Simulation summary

MgV5O10 (P1) by r2SCAN+U shifted to the HSE06 gap -> n(589 nm) at 48° from c 2.03, index of refraction at 23° to the b-axis for a wavelength of 589 nm 2.49, n(589 nm) at 47° from c 2.72
La2MgAl2 (P4/mbm) by DFT (r2SCAN) -> ε2^inter(3 eV) 8.5, ε2^inter(5 eV) 7.6